DFT results

CaGa2SnO6 (#146); r2SCAN; electron mass (in the ab plane) 0.27 m_e; electron mass (along c) 0.30 m_e
Tutton salt Rb2Mn(SO4)2·6H2O; r2SCAN+U; electron mass (at 2° from the normal to the ab plane) 0.51 m_e; electron mass (at 2° from a) 0.52 m_e; electron mass (along b) 0.53 m_e
Cu3O2(SO4) (P21); r2SCAN; electron mass (along b) 1.1 m_e
BaCo4InO7 (P1); r2SCAN+U; electron mass (at 12° from the normal to the ac plane) 3.7 m_e; electron mass (at 12° from a) 9.2 m_e
MgHgNiF6 (#163); r2SCAN+U; electron mass (in the ab plane) 0.58 m_e; electron mass (along c) 0.56 m_e
(C6H10N2)Cl2 (#2); r2SCAN+rVV10; electron mass (at 10° from a) 1.5 m_e; electron mass (at 17° from the normal to the ac plane) 3.8 m_e; electron mass (at 4° from the normal to the ab plane) 16 m_e
NdCrO3 (Pnma); r2SCAN+U; electron mass (along b) 0.89 m_e; electron mass (along c) 1.3 m_e; electron mass (along a) 1.3 m_e
AgMo2SbO8 (#82); r2SCAN; electron mass (in the ab plane) 1.1 m_e; electron mass (along c) 50 m_e